Calculations on an O atom (bonded to 2 Ga and 1 Zn; 2.66 Å from the defect) at interstitial H (charge -1; as H on metal; nearest metals Zn at 1.6 Å, In at 2.0 Å, Zn at 2.5 Å, Zn at 2.5 Å and Ga at 3.0 Å) in amorphous InGaZnO4 with LAK on r²SCAN geometries (remark: such values missed their lab check; a learned potential made the glass; usually not the lowest form at this charge) yield a C_Q (e²qQ/h) of ¹⁷O of 3.97 MHz.